formula & space group & functional & G [GPa] & Young's modulus E [GPa] \\
\hline
Pd6SnSi2 & P-6 & r2SCAN & 50 & 137 \\